Calculated properties

When P incorporated on the S sublattice in zinc-blende ZnS (No. 216) (ground-state structure at each charge state q) is calculated with HSE06 hybrid DFT (remark: not checked against measurements), the ε(0/−) − Ev is 0.85 eV, the ∂(ε(0/-1) − E_VBM)/∂P is -7 meV/GPa and the pressure coefficient of EC − ε(0/-1) is 71 meV/GPa. Experimentally, ZnS (phase not stated) has a defect level above the valence band of 0.55 eV (for P, acceptor).
We ran DD-r2SCAN on N on C's site next to a vacancy of C in C (Fd-3m) (in its lowest form at each charge) and found that its ε(0/−) − Ev is 2.80 eV, its ∂(ε(0/-1) − E_VBM)/∂P is -2 meV/GPa and its pressure coefficient of EC − ε(0/-1) is 7 meV/GPa.
When a Si–vacancy defect pair (Si_N–V_N) in β-Si3N4 (at N sites with 3 Si neighbors (average 1.73 Å) and 3 Si neighbors (average 1.74 Å), spin moment 0 μB in the 0 charge state and 1 μB in the -1 charge state, with the -1 charge state in a metastable structure) is calculated with HISS (remark: one charge is never the lowest (negative U); this method missed its lab check), the ε(0/−) − Ev is 4.34 eV and the Ec − ε(0/−) is 2.29 eV.
When N on O's site in amorphous In-Zn oxide (In:Zn = 1:5) (at an O site originally bonded to Zn at 1.90 Å, Zn at 1.91 Å, Zn at 1.92 Å, In at 2.30 Å) is calculated with HSE06 hybrid DFT (remark: a learned potential made the glass; not checked against measurements, and a related check on crystals missed; one site in one model; may include the glass's own relaxation), the ε(+/−) − Ev is 1.17 eV.
We ran DD-RSH-CAM on Re on C's site in 3C-SiC (F-43m) (remark: spin-orbit coupling matters here, and is left out; less sure for a partly filled d or f shell) and found that its ε(3+/2+) − Ev is 0.35 eV, its Ec − ε(3+/2+) is 2.09 eV, its ε(2+/+) − Ev is 0.85 eV, its Ec − ε(2+/+) is 1.59 eV, its ε(+/0) − Ev is 1.93 eV and its Ec − ε(+/0) is 0.51 eV.
We ran HSE06 hybrid DFT on interstitial P in GeAsSe (Pnna) (remark: a lower state may be missing; the guest may have taken a host atom's site; this method missed its lab check) and found that its ε(2+/+) − Ev is 0.59 eV and its Ec − ε(2+/+) is 1.72 eV.
When OH-substituted 1T-ZrS2 single layer, OH on the S sublattice, free-standing is calculated with r2SCAN+rVV10 + SOC (remark: depends on the cell's size; such values missed their lab check), the ε(0/−) − Ev is 1.93 eV, the Ec − ε(0/−) is -0.44 eV and the vacuum-aligned ε(0/-1) is -4.83 eV.
When an adatom of Cu on free-standing monolayer 1T-PtSe2 is calculated with r2SCAN+rVV10 + SOC (remark: such values missed their lab check), the ε(+/0) − Ev is 0.56 eV, the Ec − ε(+/0) is 0.84 eV, the vacuum-aligned ε(+1/0) is -5.20 eV, the ε(0/−) − Ev is 1.16 eV, the Ec − ε(0/−) is 0.23 eV and the vacuum-aligned ε(0/-1) is -4.59 eV.